Crystal	Symmetry	Case	Theory	Result
FeMnBaF7	P2_1/c	-	r2SCAN+U	average Bader volume of Ba 23.7 Å^3; average Bader volume of Mn 9.8 Å^3; average Bader volume of Fe 7.2 Å^3; average Bader volume of F 13.9 Å^3
CrV2MoO6	R3	-	r2SCAN+U	bulk elastic modulus 218 GPa
OsFeBa2O6	R-3m	189Os Mössbauer spectrum	r²SCAN	average isomer shift relative to a ¹⁸⁹Ir source -0.29 mm/s
FeGdKO3	Cmcm	-	r2SCAN+U	hole effective density of states (Nv) at room temperature 2.3e+20 cm^-3; separation of the two highest valence bands in the VBM spin channel 0.09 eV; ΔE to VB top of opposite spin 0.33 eV